formula; space group; case; theory; remark; result
ruthenium; No. 194; [21̄1̄0] tensile test at a constant confining pressure of 4 GPa, other stresses relaxed, stress and strain measured from the hydrostatically compressed state; RPBE; not checked against measurements; "ideal tensile strength (first peak of the true stress) 29.0 GPa; engineering tensile strain at the peak stress 12.5 %"
Ir(acac)(CO)₂ surface species (acac = 2,4-pentanedionate) on (211)-oriented Ir; -; acac: acetylacetonate; rev-vdW-DF2; -; longest Ir-C bond length within the adsorbate 2.11 Å
isolated slab with 6 metal-atom layers built from bulk ferroelectric Pca21 Hf₀.₅Zr₀.₅O₂ in the (001) orientation; -; c is the polar axis, cation planes alternate between Hf and Zr, added ion pairs (H⁺ on the negative surface, OH⁻ on the positive), 1 per 1×2 cell of 53 Å²; one-shot HSE06 on r2SCAN+rVV10 orbitals and geometries; "not checked against measurements; sensitive to the arrangement of H; the k-mesh can miss a band edge"; "electron affinity (from the bulk band edge, polarization's positive face) 2.99 eV; electron affinity (from the bulk band edge, polarization's negative face) 1.95 eV"
the reaction SiBr2Cl* → SiBrCl* + Br* on Si-terminated ZrSi2(021) (axes c < a < b); -; -; harmonic transition-state theory on rev-vdW-DF2; this method missed its lab check on barriers; "log10 of the forward rate constant in s⁻¹ (200 °C) 11.5; log10 of the forward rate constant in s⁻¹ (300 °C) 11.7; log10 of the forward rate constant in s⁻¹ (400 °C) 11.8; log10 of the backward rate constant in s⁻¹ (300 °C, per site at unit coverages) 4.5"
reaction cyclo[CH(SiH2)CHCHCHCH]* → cyclo[CH(SiH)CHCHCHCH]* + H* on Ni/Si-terminated NiSi(010) (axes b < a < c); -; -; harmonic transition-state theory on rev-vdW-DF2; this method missed its lab check on barriers; "log10 of the forward rate constant in s⁻¹ (200 °C) 10.5; log10 of the forward rate constant in s⁻¹ (300 °C) 11.0; log10 of the forward rate constant in s⁻¹ (400 °C) 11.4; log10 of the backward rate constant in s⁻¹ (300 °C, per site at unit coverages) 8.9"
single gas-phase pair of neutral Sr and Re atoms; -; lowest electronic state found, head-on collision, vs. center-of-mass energy; scalar-relativistic r2SCAN; "not checked against measurements; lacks spin-orbit coupling, which matters here"; "distance of closest approach (at 1 eV) 2.057 Å; distance of closest approach (at 3 eV) 1.903 Å; distance of closest approach (at 10 eV) 1.675 Å; distance of closest approach (at 30 eV) 1.444 Å; distance of closest approach (at 100 eV) 1.179 Å"
amorphous Si₃N₄ with surface densities of 4.3 NH₂ and 4.3 NH per nm²; -; "(cyclopentadienyl)tris(dimethylamido)hafnium adsorbed on a full inhibitor layer of pivalic acid (bound by tBuCOOH + NH2* → C5H9O2* + NH3; 3.4 per nm²), less one molecule per cell,, simulation cell cross-section 1.16 nm²"; transition-state theory on optB88-vdW//r2SCAN+rVV10; "not checked against measurements; one patch of a glass that a learned potential made; the slab has a lower form; with estimated vibrations"; "Arrhenius activation energy of molecular desorption (250 °C) 1.03 eV; log10 of the rate constant of molecular desorption in s⁻¹ (150 °C) 6.8; log10 of the rate constant of molecular desorption in s⁻¹ (250 °C) 9.1; log10 of the rate constant of molecular desorption in s⁻¹ (350 °C) 10.7"
O vacancy near the amorphous HfO₂/amorphous InGaZn₄O₇ interface; -; 6.6 Å into the amorphous InGaZn4O7 from interface 2, total charge 0, reaction: the O vacancy + H2 → 2 H on its cations; RPBE; "one path at one site in one model; not checked against measurements"; "forward barrier 0.88 eV; reverse barrier 0.98 eV; reaction energy (final less initial state) -0.10 eV"